Simulation summary

crystal & symmetry & functional & formation energy [eV/atom] \\
\hline
tetragonal Sr3CaBi12 & P4/mmm, #123 & r²SCAN+rVV10 & -0.5 \\
tetragonal Ba2YPd3 & P-4m2, #115 & r2SCAN & -0.6 \\
rhombohedral GaSCl & R3m, #160 & HSE06+D3 & -1.1 \\
tetragonal NaMg2GaTe4 & I-42m, #121 & r²SCAN+rVV10 & -0.8 \\